Formula & System & Functional & Remark & E$_{TS}$(covered) − E$_{TS}$(clean), both relative to the gas phase [eV] \\
\hline
CH$_3$ loss from SiH(CH$_3$)$_3$* to give SiH(CH$_3$)$_2$* and CH$_3$* on Ru(0001) with a pre-existing adlayer of 5.9 CH$_3$ per nm² & slab area 1.02 × 10⁻¹⁴ cm² per cell & optB88-vdW//rev-vdW-DF2 & the same calculation in rev-vdW-DF2 missed its lab check on clean surfaces' barriers; only an estimate, as no saddle converged; the clean surface's value is doubtful & -0.53 \\
reaction MoO2(acac)2* + O* → MoO2(CH3C(O)CC(CH3)O)(acac)* + OH* on Mo(110) precovered with 9.1 O per nm² & 1.75 nm² cell, acac: acetylacetonate & r2SCAN+rVV10//rev-vdW-DF2 & the same calculation in rev-vdW-DF2 missed its lab check on clean surfaces' barriers; the clean surface's cell may differ in width & 1.91 \\
reaction Ir(C2H4)2(acac)* → Ir(C2H4)2* + acac* on Ir(111) precovered with 23.0 B per nm² & 1.61 nm² cell, acac: acetylacetonate & RPBE//rev-vdW-DF2 & the layer has a lower arrangement that the search missed; the barrier may be too high, as the path starts above the reactants' lowest state; the search may have missed a lower arrangement of the layer; the saddle is mainly another motion than the bond's breaking; the clean surface's value is doubtful & -0.80 \\